Computed values

With r2SCAN+U shifted to the HSE06 gap, we obtain for triclinic MnP₄O₁₁ in P1̄ a n(0) of 1.58, an ε_∞ of 2.51, a refractive index at 589 nm of 1.60, an optical birefringence (λ → ∞) of 0.018, an optical anisotropy Δn (589 nm) of 0.018 and an Abbe's number of 74.
Calculations on ZrBr2 in P-1 with r2SCAN+rVV10 shifted to the HSE06 gap yield a n(0) of 2.81, an ε_∞ of 7.88, a refractive index at 589 nm of 3.03, an optical birefringence (λ → ∞) of 0.372, an optical anisotropy Δn (589 nm) of 1.002 and an E_onset (direct absorption, α = 1/μm) of 1.11 eV.
With r2SCAN+U shifted to the HSE06 gap, we obtain for orthorhombic CaNiVO(PO₄)₂ in Pnma a n(0) of 1.78, an ε_∞ of 3.18, a refractive index at 589 nm of 1.81, an optical birefringence (λ → ∞) of 0.072, an optical anisotropy Δn (589 nm) of 0.084 and an Abbe's number of 34.
Calculations on monoclinic C₁₃H₁₇BCl₂N₂ in Cc with r2SCAN+rVV10 shifted to the HSE06 gap yield a n(0) of 1.72, an ε_∞ of 2.96, a refractive index at 589 nm of 1.75, an optical birefringence (λ → ∞) of 0.127, an optical anisotropy Δn (589 nm) of 0.140 and an Abbe's number of 30.
With r2SCAN shifted to the HSE06 gap, we obtain for Ca2InGaS5 in Cmc21 a n(0) of 2.39, an ε_∞ of 5.73, a refractive index at 589 nm of 2.52, an optical birefringence (λ → ∞) of 0.055, an optical anisotropy Δn (589 nm) of 0.072 and an Abbe's number of 15.
Calculations on trigonal LuScCCl₂ in P3m1 with r2SCAN+rVV10 shifted to the HSE06 gap yield a n(0) of 2.58, an ε_∞ of 6.64, a refractive index at 589 nm of 3.03, an optical birefringence (λ → ∞) of 0.314, an optical anisotropy Δn (589 nm) of 0.688 and an E_onset (direct absorption, α = 1/μm) of 1.91 eV.
Calculations on monoclinic CaLaCrVO₆ in Pc with r2SCAN+U shifted to the HSE06 gap yield a n(0) of 2.26, an ε_∞ of 5.12, a refractive index at 589 nm of 2.37, an optical birefringence (λ → ∞) of 0.080, an optical anisotropy Δn (589 nm) of 0.092 and an Abbe's number of 13.
Calculations on MnScInBr6 in P312 with r2SCAN+U+rVV10 shifted to the HSE06 gap yield a n(0) of 2.02, an ε_∞ of 4.10, a refractive index at 589 nm of 2.12, an optical birefringence (λ → ∞) of 0.015, an optical anisotropy Δn (589 nm) of 0.027 and an Abbe's number of 12.
With r2SCAN+U shifted to the HSE06 gap, we obtain for cubic Sr₆UO₈ in Fm3̄m a n(0) of 1.86, an ε_∞ of 3.45, a refractive index at 589 nm of 1.93, an E_onset (direct absorption, α = 1/μm) of 2.31 eV, a computed onset energy in excess of the band gap E_g of 0.39 eV and an E_onset (direct absorption, α = 10/μm) of 5.54 eV.
With r2SCAN shifted to the HSE06 gap, we obtain for rhombohedral rubidium hexafluoroniobate in R3̄ a n(0) of 1.53, an ε_∞ of 2.33, a refractive index at 589 nm of 1.54, an optical birefringence (λ → ∞) of 0.015, an optical anisotropy Δn (589 nm) of 0.016 and an Abbe's number of 58.
With r2SCAN+rVV10 shifted to the HSE06 gap, we obtain for C6H12O4 in P2/c a n(0) of 1.57, an ε_∞ of 2.46, a refractive index at 589 nm of 1.58, an optical birefringence (λ → ∞) of 0.086, an optical anisotropy Δn (589 nm) of 0.090 and an Abbe's number of 78.
With r2SCAN+rVV10 shifted to the HSE06 gap, we obtain for C18H16O3 in P-1 a n(0) of 1.77, an ε_∞ of 3.14, a refractive index at 589 nm of 1.82, an optical birefringence (λ → ∞) of 0.286, an optical anisotropy Δn (589 nm) of 0.326 and an Abbe's number of 22.
With r2SCAN shifted to the HSE06 gap, we obtain for GeNb2O6 in R3 a n(0) of 2.24, an ε_∞ of 5.04, a refractive index at 589 nm of 2.34, an optical birefringence (λ → ∞) of 0.068, an optical anisotropy Δn (589 nm) of 0.067 and an Abbe's number of 18.
With r2SCAN shifted to the HSE06 gap, we obtain for MgNb3O8 in Cm a n(0) of 3.58, an ε_∞ of 12.8, a refractive index at 589 nm of 1.38, an optical birefringence (λ → ∞) of 1.874, an optical anisotropy Δn (589 nm) of 1.123 and an E_onset (direct absorption, α = 1/μm) of 0.81 eV.
With r2SCAN+rVV10 shifted to the HSE06 gap, we obtain for Rb3AcNp2Te6 in C2/m a n(0) of 2.39, an ε_∞ of 5.70, a refractive index at 589 nm of 2.78, an optical birefringence (λ → ∞) of 0.228, an optical anisotropy Δn (589 nm) of 0.687 and an E_onset (direct absorption, α = 1/μm) of 2.14 eV.
Calculations on AgNi3(HPO4)2(PO4) in C2/c with r2SCAN+U shifted to the HSE06 gap yield a n(0) of 1.75, an ε_∞ of 3.06, a refractive index at 589 nm of 1.77, an optical birefringence (λ → ∞) of 0.039, an optical anisotropy Δn (589 nm) of 0.040 and an Abbe's number of 58.
Calculations on monoclinic C₄H₄CoN₂O₁₀V₄ in P2₁/m with r2SCAN+rVV10 shifted to the HSE06 gap yield a n(0) of 2.41, an ε_∞ of 5.78, an optical birefringence (λ → ∞) of 0.660, an optical anisotropy Δn (589 nm) of 0.577, an E_onset (direct absorption, α = 1/μm) of 1.64 eV and a computed onset energy in excess of the band gap E_g of 0.05 eV.
Calculations on CuGa2AsTe2 in I-4m2 with r2SCAN+rVV10 shifted to the HSE06 gap yield a n(0) of 3.29, an ε_∞ of 10.8, a refractive index at 589 nm of 3.80, an optical birefringence (λ → ∞) of 0.119, an optical anisotropy Δn (589 nm) of 0.553 and an E_onset (direct absorption, α = 1/μm) of 1.00 eV.
Calculations on monoclinic Mg₂CrNb₂O₈ in C2/c with r2SCAN+U shifted to the HSE06 gap yield a n(0) of 2.27, an ε_∞ of 5.17, a refractive index at 589 nm of 2.93, an optical birefringence (λ → ∞) of 0.093, an optical anisotropy Δn (589 nm) of 1.168 and an E_onset (direct absorption, α = 1/μm) of 1.81 eV.
Calculations on C10H15N3O4 in Pc with r2SCAN+rVV10 shifted to the HSE06 gap yield a n(0) of 1.84, an ε_∞ of 3.38, a refractive index at 589 nm of 2.04, an optical birefringence (λ → ∞) of 0.555, an optical anisotropy Δn (589 nm) of 0.924 and an Abbe's number of 2.9.
With r2SCAN+rVV10 shifted to the HSE06 gap, we obtain for orthorhombic NaAuThTe₃ in Cmcm a n(0) of 3.03, an ε_∞ of 9.20, a refractive index at 589 nm of 3.64, an optical birefringence (λ → ∞) of 0.109, an optical anisotropy Δn (589 nm) of 0.425 and an E_onset (direct absorption, α = 1/μm) of 1.67 eV.
With r2SCAN+U shifted to the HSE06 gap, we obtain for inverse spinel nickel cobaltite in Imma a n(0) of 2.39, an ε_∞ of 5.73, a refractive index at 589 nm of 2.53, an optical birefringence (λ → ∞) of 0.057, an optical anisotropy Δn (589 nm) of 0.078 and an Abbe's number of 14.
With r2SCAN shifted to the HSE06 gap, we obtain for orthorhombic K₂SrOsO₅ in Immm a n(0) of 2.29, an ε_∞ of 5.25, a refractive index at 589 nm of 2.92, an optical birefringence (λ → ∞) of 0.398, an optical anisotropy Δn (589 nm) of 1.610 and an E_onset (direct absorption, α = 1/μm) of 1.55 eV.
With r2SCAN shifted to the HSE06 gap, we obtain for monoclinic AgSnVO₅ in C2/c a n(0) of 2.07, an ε_∞ of 4.30, a refractive index at 589 nm of 2.15, an optical birefringence (λ → ∞) of 0.086, an optical anisotropy Δn (589 nm) of 0.107 and an Abbe's number of 18.